Computed values

Crystal; Space group; Case; Theory; Remark; Result
cation–anion codoped Pca2₁ ZrO2 (Sc on 3.12% of cation sites, Cl on 1.56% of anion sites); -; unstressed, one Zr31ScO63Cl SQS, uniform polarization inversion, SA-type oxygen displacement across the cation planes, Pbcm structure on the path; r2SCAN meta-GGA; "the same calculation in r2SCAN+rVV10 missed its lab check; real films switch at far lower fields"; "intrinsic switching field from the maximum slope of the energy path, forward 13.2 MV/cm; intrinsic coercive field from max. dE/dP along the path, backward switching 13.2 MV/cm"
o-HfO2; Pca2_1, no. 29; C–Sc defect pair (CO–ScHf), charge 0, spin 1/2, on the O site with 3 Hf at a mean 2.10 Å, about C1 symmetry, nucleus: O with 1 C at 1.42 Å, 1 Sc at 2.06 Å and 1 Hf at 2.14 Å, 1.42 Å from the atom with the most spin; DD-PBE0 on HSE06 geometries; "this charge is never the stable one; the electron may be partly the host's own"; "¹⁷O isotropic hyperfine coupling constant -11.9 MHz; uniaxial hyperfine constant b of the oxygen-17 nucleus (A∥ = a + 2b) -19.6 MHz; e²qQ/h for ¹⁷O -7.52 MHz; local spin population from Voronoi analysis 0.116 electrons"
N_O near the a-HfO2/a-InGaZn4O7 interface; -; site in the amorphous InGaZn4O7 film, 0.8 Å off interface 2, bonds to 1 hafnium, 1 indium and 2 zinc; HISS; "one site in one model; the glass itself may hold the carrier; includes a wider rearrangement of the stack; not converged with the cell's size; the same calculation in HSE06 missed its lab check"; (+4/-1) charge transition level above the a-InGaZn4O7 VBM 2.66 eV
α-cristobalite SiO2(101) surface with 4.9 single silanol groups per nm²; -; band of the antisymmetric C-H stretch of CH3 bonded to C (2 modes per cell) at the reacting site before the step O-Hf(NEtMe)(OH)2* + H2O → O-Hf(OH)3* + HNEtMe (earlier: Hf(NEtMe)4 binds at O-H and loses NEtMe as HNEtMe, then H2O replaces the grafted group's NEtMe with OH, releasing HNEtMe (twice)), cell area 1.6 nm²; rev-vdW-DF2; not checked against measurements; integrated IR absorption intensity per cell, polarised along the surface normal 26 km/mol
TiSi2; Fddd, no. 70; random substitution of titanium by silver, Ti-site fraction 9%, overall site fraction 2.9/100; DFT (PBEsol); -; "crystallographic density D_x 4.34 g/cc; volume change relative to the perfect crystal with the same number of lattice sites (uncertainty at least 0.5 percentage points) 1.0 %"
clean copper (110) surface; -; ordered monolayer of the thiol C10H5F17S (R-SH → RS* + ½ H2, R = 1H,1H,2H,2H-perfluorodecyl), 3.19 molecules/nm², 2 per cell; BEEF-vdW on rev-vdW-DF2 geometries; "not checked against measurements; without the metal adatoms that real thiolates bind; a thicker slab binds a little more weakly"; average reaction energy per adsorbate (uncoated surface and gas as reference, negative = favourable) -1.97 eV
reaction Mo(CO)6(g) + NH3(g) → MoN(s) + 6 CO(g) + 3/2 H2(g); -; -; r2SCAN+rVV10//rev-vdW-DF2; this method missed its lab check, putting depositions too far uphill; "E_elec(products) − E_elec(reactants) 5.08 eV; free energy of reaction, ΔG_r, at 200 °C and a partial pressure of 1 bar for each gas 0.90 eV; free energy of reaction, ΔG_r, at 300 °C and a partial pressure of 1 bar for each gas 0.16 eV; free energy of reaction, ΔG_r, at 400 °C and a partial pressure of 1 bar for each gas -0.57 eV"
amorphous Si40O70 cell representing SiOₓ at x = 1.75; -; reaction Si-O + HCl → Si-Cl + H-O of one molecule with one Si-O bond, at one 1.64 Å bond picked for a low product, with the attacked Si bonded to 3 O and 1 Si, and the leaving O to 2 Si at an angle of 139° to the bond; PBE0-D3(BJ) on r2SCAN+rVV10 geometries; "the same calculation in r2SCAN+rVV10 missed its lab check on reaction energies; the glass is a bond-switching model"; E(product) − E(empty glass) − E(free molecule) -0.33 eV
O vacancy with added F near the amorphous La2O3/amorphous SiO2 interface; -; within non-crystalline La2O3, 1.8 Å from interface no. 1; HSE06 hybrid DFT; "one site in one model; shallow levels aren't counted; includes a wider rearrangement of the stack"; "stable charge state at the VBM of amorphous La2O3 3 e; equilibrium charge state at E_F = E_C in a-La2O3 -1 e"
(100) silicon substrate, originally bare with buckled dimers in a p(2×2) pattern, that has taken up 6.8 × 10¹⁴ HBr/cm²; -; recoil ejection of SiHBr2 from the surface, recoil group: whole SiHBr2, direction: outward normal, surface attachment: 1 Si-Si bond, depth of group's Si below highest atom: 1.29 Å, cell: 1.18 nm², temperature: 0 K; PBEsol on r2SCAN geometries; the same calculation in r2SCAN missed its lab check on differences between elements' cohesive energies; frozen-geometry removal energy E_rem of neutral SiHBr2 2.80 eV
gas-phase dissociative electron attachment e⁻ + Co(CO)2(NO)(NCMe) → Co(CO)2(NCMe)⁻ + NO; -; NCMe: acetonitrile; ωB97M-V//ωB97X-D3(BJ); "not checked against measurements; the double hybrid and the other functionals disagree; spin-contaminated"; thermochemical threshold at 0 K 0.13 eV
amorphous In-Ga-Zn oxide (In:Ga:Zn = 1:3:6); -; "Zn atom (bonded to 4 O; 3.73 Å from the defect) at an O vacancy holding one H (charge -1; as H on metal; the missing O was bonded to 1 Ga and 3 Zn; nearest metals Zn at 1.5 Å, Ga at 1.7 Å, Zn at 2.0 Å, Zn at 2.3 Å and Ga at 3.4 Å)"; r2SCAN meta-GGA; "not checked against measurements; a learned potential made the glass; metals trap two of the electrons, and in HSE06 such forms are almost never as stable as charge +1; without the cell's charged background, about 0.2 eV higher per unit of positive charge; with the core hole its sign may differ"; "initial-state ΔBE(Zn 1s) vs. the Zn mean in the defect-free film -0.08 eV; initial-state ΔBE(Zn 1s) vs. the same atom without the defect -0.01 eV"
gas-phase ion-pair formation e⁻ + Nb(O)HEt2 → NbHEt2⁺ + O⁻ + e⁻; -; -; PBE0-D3(BJ)//ωB97X-D3(BJ); not checked against measurements; thermochemical threshold at 0 K 12.37 eV
loss of one O atom from adsorbed CCHCHCHO to the Pt(111) surface, leaving CHCHCHC* and O*; -; -; rev-vdW-DF2; not checked against measurements; energy change of the surface reaction, each species adsorbed on its own 0.49 eV
Ir(111)-(2×2)-O (θ = 1/4, fcc sites); -; C atom (bonded to 3 H and N) of intact adsorbed MeNH2, at a coverage of 0.98/nm²; RPBE ΔSCF on r2SCAN+rVV10 geometries; not checked against measurements; core-level C 1s binding-energy shift (relative to C bonded to 3 H and N in gaseous MeNH2, after adding the adsorbate-free surface's work function) -0.53 eV
a-InGaO (In:Ga = 1:1); -; "In atom (bonded to 6 O and 1 H; to 5 O without the defect; 2.15 Å from the defect) at interstitial H (charge -1; as H on metal; nearest metals In at 1.8 Å, In at 2.1 Å, Ga at 2.7 Å, In at 3.2 Å and Ga at 3.4 Å)"; HSE06 on r2SCAN geometries; "such values missed their lab check, which had only other elements; a learned potential made the glass; usually not the lowest form at this charge; includes a lasting rearrangement of the glass"; ¹¹⁵In NQCC (C_Q) 188 MHz
amorphous indium gallium zinc oxide with an atomic ratio of In:Ga:Zn = 3:1:1; -; O atom (bonded to 4 In at 2.10 to 2.46 Å), pristine structure from quench run 6; r2SCAN meta-GGA; "such values missed their lab check; a learned potential made the glass"; "¹⁷O C_Q 2.66 MHz; EFG tensor asymmetry 0.38"
gas-phase protolysis Pt(MeCp)(CH3)2(OH) + H2O → Pt(MeCp)(CH3)(OH)2 + CH4; -; -; transition-state theory with Eckart tunneling on ωB97M-V//ωB97X-D3(BJ); this method missed its lab check on rates; "log10 k_HPL at 100 °C (k in cm³/molecule/s) -37.8; log10 k_HPL at 200 °C (k in cm³/molecule/s) -32.9; log10 k_HPL at 300 °C (k in cm³/molecule/s) -29.6; log10 k_HPL at 400 °C (k in cm³/molecule/s) -27.2"
amorphous indium gallium zinc oxide with an atomic ratio of In:Ga:Zn = 5:1:3; -; "O atom (bonded to 2 In, 1 Ga and 1 Zn; 3.53 Å from the defect) at interstitial H (charge +1; as a hydroxyl; nearest metals In at 2.5 Å, Ga at 2.5 Å, Zn at 2.9 Å, In at 2.9 Å and In at 3.1 Å)"; r2SCAN meta-GGA; "such values missed their lab check; a learned potential made the glass; includes a lasting rearrangement of the glass"; "¹⁷O C_Q -3.02 MHz; EFG tensor asymmetry 0.74"
amorphous indium tantalum oxide with In:Ta = 5:1; -; -; r2SCAN meta-GGA; "a learned potential made the glass; not checked against measurements; sensitive to soft modes"; ionic part of the static dielectric constant 14.7
gaseous W(CF3)Cl5; -; name: pentachloro(trifluoromethyl)tungsten; G0W0@ωB97X-D3(BJ)//ωB97X-D3(BJ); not checked against measurements; "binding energy of occupied level 1, counted from the highest, with levels of like energy grouped 10.7 eV; binding energy of occupied level 2, counted from the highest, with levels of like energy grouped 11.4 eV; binding energy of occupied level 3, counted from the highest, with levels of like energy grouped 11.5 eV; binding energy of occupied level 4, counted from the highest, with levels of like energy grouped 11.9 eV; binding energy of occupied level 5, counted from the highest, with levels of like energy grouped 12.1 eV; binding energy of occupied level 6, counted from the highest, with levels of like energy grouped 13.1 eV"
Sn at the coincidence interface of Ru(0001) with Ta-terminated WC-type TaN(0001); -; one solute atom per 1.01 nm², matched at 16:13 surface cells, rotated by 13.9°, TaN strained by 2.2% and 2.2%; RPBE; "the same calculation in r2SCAN missed its lab check; an idealized interface, with no sites tried inside the TaN; the conductor would break within itself first"; solute-induced change in the work of separation per solute atom in the Rice-Wang model, solute on the Ru side after fracture (negative = embrittling) -1.95 eV
AlN (space group P63mc) with 1.39% Te occupancy of the N sites (6.7×10²⁰ Te atoms per cm³); -; q = 0 dopants in a periodic supercell, undoped-host r2SCAN lattice parameters, site symmetry C_s, scalar-relativistic; LAK on r2SCAN geometries; not checked against measurements; "calculated mean energy of the minority-spin Te p level in the gap relative to the VBM 0.70 eV; calculated bottom of the minority-spin tellurium p level in the gap above the valence band edge 0.48 eV; calculated top of the spin-minority Te p states within the gap relative to the valence band maximum 0.93 eV; filling fraction of the minority-spin Te p state in the bandgap 100 %; Te character of the minority-spin Te p level in the band gap 39 %"
beta-Ga2O3; -; Li–Zr defect pair (LiGa–ZrGa), charge +1, spin 1, on the Ga site with 4 O at a mean 1.84 Å and the Ga site with 6 O at a mean 2.00 Å, about C1 symmetry, nucleus: O with 2 Ga at 1.89 to 2.01 Å and 1 Li at 1.92 Å, 2.99 Å from the atom with the most spin; HSE06 hybrid DFT; -; p-orbital spin population in the atom's PAW sphere 0.678 electrons
the reaction N2H4* → NH2NH* + H* on Ru(0001) precovered with 5.9 O per nm²; -; 1.02 nm² cell; r2SCAN+rVV10//rev-vdW-DF2; the same calculation in rev-vdW-DF2 missed its lab check on clean surfaces' barriers; "E_a from the adsorbed reactant 1.14 eV; reverse barrier referenced to the products adsorbed separately 1.48 eV; difference in gas-referenced transition-state energy between the covered and clean surfaces (covered − clean) 0.14 eV"
the Si vacancy on Mo/Si-terminated C11b MoSi2(110); -; ideal cut; r2SCAN + transition-state theory with r2SCAN vibrations; "this method missed its lab check on pure metals' adatoms; this ideal face wouldn't be stable in equilibrium; may not be converged with the cell's size"; "log₁₀ δD (surface mass transport, cm³/s, 100 °C, along [-110], stoichiometric) -34.4; log₁₀ δD (surface mass transport, cm³/s, 300 °C, along [-110], stoichiometric) -26.1; log₁₀ δD (surface mass transport, cm³/s, 400 °C, along [-110], stoichiometric) -23.8"
zinc blende Si0.5Ge0.5; -; Ta-on-Si substitution (TaSi), an ordered alloy, charge -1, spin 1, about Td symmetry, nucleus: Si with 4 Ge at 2.39 to 2.40 Å, 3.96 Å from the atom with the most spin, mean of 12 alike; PBEsol on HSE06 geometries; the isotropic part lacks core polarization; "Si-29 contact hyperfine constant -31.1 MHz; anisotropic part b of the silicon-29 hyperfine interaction (where A∥ = a + 2b) -0.68 MHz"
rutile GeO2; P4_2/mnm, no. 136; Zn-on-Ge substitution (ZnGe), total magnetic moment 3 μB for q = +1 and 2 μB for q = 0; HSE06 hybrid DFT; -; "(+1/0) thermodynamic transition level above the valence band edge 0.08 eV; (+1/0) thermodynamic transition level below the conduction band edge 3.69 eV"
zinc-blende GaAs; F-43m; Te on As's site next to a vacancy of As, net spin 0 μB at charge +2 and 1 μB at charge +1; r2SCAN meta-GGA; "one charge is never the lowest (negative U); such energies were too low in their lab check"; "vertical photoluminescence energy for electron capture at charge +2 0.12 eV; vertical valence-band-to-defect transition energy, initial charge +2 0.84 eV"
clean Ge(100)-p(2×2) surface with asymmetric dimers; -; Ga atom (bonded to 3 C, and to Ge of the surface) of intact adsorbed GaEt3, at a coverage of 0.78/nm²; HSE06 ΔSCF on r2SCAN+rVV10 geometries; "its lab check passed, but had no case like this; its calibration, in a metal, may not carry over; at best metastable, as a reacted form is lower"; E_B(Ga 2p3/2) (adsorbate-free surface E_vac = 0, calibrated to one experimental line) 1120.41 eV
SiH2Cl2(ads) → SiHCl2(ads) + H(ads) on WSi2(112) (tetragonal, Si termination, Cl precoverage 8.0 nm⁻²); -; surface cell area 1.24 nm²; harmonic transition-state theory on rev-vdW-DF2; "this method missed its lab check on clean surfaces' barriers; the surface itself rearranges; the layer rearranges into a lower form than its reference; the layer has a lower arrangement that the search missed; counts from the reactant's rearranged layer; the top may be too high, as its layer is in a higher form than the reactant's; may include a further rebuilding of the surface"; "log10 of the rate constant of the forward reaction in s⁻¹ at 200 °C -10.7; log10 of the rate constant of the forward reaction in s⁻¹ at 300 °C -6.8; log10 of the rate constant of the forward reaction in s⁻¹ at 400 °C -4.0"
hydroxylated alpha-Al2O3 (0001) carrying 15.3 × 10¹⁴ bridging OH/cm²; -; those unreacted O-H bonds that were held in place (15 per cell) around the step O-SiMe3* + Al2Me6 → O-Al2Me5* + SiMe4 (earlier: SiMe3(NMe2) binds at O-H and loses NMe2 as HNMe2), cell area 1.4 nm²; finite-field PBEsol; "not checked against measurements; the product may have lower forms; each bond is taken as a local mode"; total IR intensity of their stretching modes after the reaction step (electric field normal to the surface) 131 km/mol